Simulation summary

## CsAgTeS3 (space group P21/c)
r²SCAN+rVV10 results
isochoric specific heat at 298 K: 0.303 J/(g K)